Calculated properties

formula; symmetry; case; functional; remark; result
GaTi₈N₄; I4/m; interstitial boron (Bᵢ); DFT (LDA); -; "binding energy of one added B atom -0.30 eV; volume that one added B atom takes up 6.1 Å³; change of the cell's net moment with one B atom added 0.00 μB"
iridium pernitride; P2₁/c; interstitial boron (Bᵢ); DFT (r2SCAN); may include the filling of a band, with the framework broken; binding energy of one added B atom -2.58 eV
Sc₈C₄N; R3̄m; interstitial boron (Bᵢ); DFT (r2SCAN); -; "binding energy of one added B atom 0.23 eV; volume that one added B atom takes up 6.1 Å³; change of the cell's net moment with one B atom added -3.21 μB"
Ta₆S; P1̄; interstitial boron (Bᵢ); DFT (r2SCAN); -; "binding energy of one added B atom 1.26 eV; volume that one added B atom takes up 6.2 Å³; change of the cell's net moment with one B atom added 0.00 μB"
WRh5; Cmmm; interstitial B; DFT (r2SCAN); -; "binding energy of one added B atom 0.31 eV; volume that one added B atom takes up 8.7 Å³; change of the cell's net moment with one B atom added 0.00 μB"
Ti₃NbC₂; R3̄m; interstitial boron (Bᵢ); DFT (r2SCAN); -; "binding energy of one added B atom 1.36 eV; volume that one added B atom takes up 7.5 Å³; change of the cell's net moment with one B atom added 0.00 μB"
Co₁₄Al; P4₂/mnm; interstitial boron (Bᵢ); DFT (r2SCAN); -; "binding energy of one added B atom -0.45 eV; volume that one added B atom takes up 6.4 Å³; change of the cell's net moment with one B atom added -1.59 μB"
orthorhombic triiron boride; -; boron self-interstitial (Bᵢ); DFT (r2SCAN); -; "binding energy of one added B atom -1.08 eV; volume that one added B atom takes up 6.0 Å³; change of the cell's net moment with one B atom added -0.95 μB"